First-principles data

Task: estimate the r²SCAN result for AgCuHgS4Sn (space group I-4, no. 82).
Answer: density 5.61 g/cm³, energy above competing phases 2 meV/atom and cohesive energy 3.14 eV/atom

Task: estimate the r²SCAN result for CoGe3La3 (space group Imm2, no. 44).
Answer: density 6.63 g/cm³, energy above competing phases 61 meV/atom, cohesive energy 4.77 eV/atom and states at Fermi level 0.52 per eV per atom